DFT results

- Si vacancy with added 3 H near the interface of SiO2 on the polar faces of 4H-SiC, 0.7 Å deep in 4H-SiC, interface 1, Si-face (0001) 4H-SiC/SiO2: HSE (remark: one site in one model; a metastable level; the passivant doesn't stay bonded at the defect; the defect moves or rebonds away from this site; includes a wider rearrangement of the stack; its rebonding leaves an atom further out short of a bond; its depth differs with its charge; this method missed its lab check) E(+4/+3) − EV in terms of the 4H-SiC valence band edge 1.15 eV